Calculated properties

According to PBEsol+D3(BJ), TeAsCl in P3m1 has an effective mass of electrons of 0.17 m_e.

According to r²SCAN, In7NP6 in I-4m2 has an effective mass of electrons of 0.06 m_e.

According to GGA-PBEsol, Rb2GeBr2I2 in I4/mmm (+2% (001) biaxial strain, out-of-plane dimension fixed) has an effective mass of electrons of 0.19 m_e.

At the DFT-LDA level, SbSe2 in C2/m ((001) plane strained biaxially by -2%) shows an effective mass of electrons of 0.23 m_e.

At the r²SCAN level, YSc2In2N5 in R3m (+1% strain applied along the [0001] axis) shows an effective mass of electrons of 0.41 m_e.

According to WC, Cs4Rb4ZnHgBi4 in C2/m has an effective mass of electrons of 0.23 m_e.

According to r2SCAN+SOC, C12H16Cl4N2O6Pt in P-1 (P = 8 GPa) has an effective mass of electrons of 1.26 m_e.

At the GGA-PBEsol level, Pb3O4 in P42/mbc shows an effective mass of electrons of 0.36 m_e.

At the GGA-PBEsol level, LuGaO3 in Imma shows an effective mass of electrons of 0.37 m_e.

According to mTASK, C2N2Te3 in Pnma has an effective mass of electrons of 0.68 m_e.

According to PBEsol+D3(BJ), In2O3 (indium sesquioxide) in C2/m (P = 5 GPa) has an effective mass of electrons of 0.13 m_e. Measurements on In2O3 (cubic, Ia-3) at ambient pressure find an electron mass of 0.3 m_e.

At the GGA-PBEsol level, Cd6MgZnS6Se2 in Fmm2 (+3.6% biaxial strain in the (010) plane) shows an effective mass of electrons of 0.11 m_e.

According to LAK, Sr3In4O9 in R32 has an effective mass of electrons of 0.32 m_e.

At the DFT-LDA level, SiH4 in I-43m (at 1 GPa) shows an effective mass of electrons of 0.73 m_e.

At the r²SCAN level, BaZnS2O8 in P-3 shows an effective mass of electrons of 0.52 m_e.

According to GLLB-SC, BeCuGaSe3 in Cc ((001) plane strained biaxially by -0.5%) has an effective mass of electrons of 0.16 m_e.

At the r²SCAN level, Cs4Ag2AsBi in Amm2 shows an effective mass of electrons of 0.28 m_e.

At the HSE12 level, C8H18N2Te4 in C2/m ((100) plane strained biaxially by -1.5%) shows an effective mass of electrons of 1.22 m_e.

At the DFT-LDA level, C10Cl4N4S4 in P2_1/c (remark: doubtful) shows an effective mass of electrons of 4.44 m_e.

At the r2SCAN+rVV10 level, GeH3Cl (germyl chloride) in Cmc2_1 shows an effective mass of electrons of 0.58 m_e.

According to r2SCAN+D3(BJ)-ATM, C10H10Cl2ZnN6O2 in P-1 (in the C10H10Cl2HgN6O2 lattice) (remark: doubtful) has an effective mass of electrons of 5.57 m_e.

At the r2SCAN+D3(BJ) level, InSbSSe2 in P3m1 (-1% strain applied along the [11-20] axis) shows an effective mass of electrons of 0.18 m_e.

According to SCAN, ScF3 (scandium trifluoride) in P6_3/mmc has an effective mass of electrons of 3.53 m_e.

At the GGA-PBEsol level, Na2TlPO4 in I-42m shows an effective mass of electrons of 0.65 m_e.

According to LAK, Mg2Cu4SiGeS6Se2 in Cm (P = 5 GPa) has an effective mass of electrons of 0.40 m_e.

At the HSEsol level, BeSiAs2 in Amm2 shows an effective mass of electrons of 0.26 m_e.

According to rev-vdW-DF2, alpha-krypton difluoride in I4/mmm (P = 1.5 GPa) has an effective mass of electrons of 0.96 m_e.

According to GGA-PBEsol, wurtzite cadmium(II) sulfide in P6_3mc (+1% strain applied along the [1-100] axis) has an effective mass of electrons of 0.12 m_e. As measured, unstrained CdS (hexagonal, P63mc) has an electron mass of 0.21 m_e.

According to GGA-PBEsol, CdZn6Se7 in R3m ((0001) plane strained biaxially by +0.75%) has an effective mass of electrons of 0.08 m_e.

According to optB88-vdW, CS14 in R-3m (at 1 GPa) has an effective mass of electrons of 0.49 m_e.

According to rVV10, C2H10N2O5 in P2_12_12 has an effective mass of electrons of 1.77 m_e.

According to vdW-DF-C09, Ga4Al3As7 in R3 (remark: doubtful: the result may owe much to the strain of another method's geometry) has an effective mass of electrons of 0.07 m_e.